First-principles data

According to DFT-LDA, Te substituting for I in rhombohedral SbI3 (R-3) (1 in 24) has a net spin moment of the cell of 1 μB and a largest spin moment on one atom of 0.583 μB.
According to GAM, half-Heusler RhHfAs(110) (6.4 Å slab) has a work function of 4.02 eV.
At the DFT (r2SCAN) level, the (11-20) surface of BaHfAs2 (P63/mmc) (4.0 Å film) shows an electron affinity of 2.78 eV.
At the PBEsol+SOC level, a neutral W-on-Te antisite (site 3 of 3) in WMo3Se5Te3 (Pm) (24-atom cell) (remark: doubtful: the moment doesn't fit the electron count, so bands are partly filled on this k-mesh) shows a net spin moment of the cell of 1.432 μB, a largest spin moment on one atom of 0.603 μB and a largest orbital moment on one atom, in size of 0.070 μB.